Simulation summary

HSE06 predicts that the C_Ti defect in cubic SrTiO₃ in Pm3̄m (remark: the carriers may be the host's own; a charge may not be stable) has a highest stable charge of 4 e.